FeRh3Be16Al4 (space group P-43m) by r²SCAN -> electrical resistivity at 300 K 24.2 μΩ·cm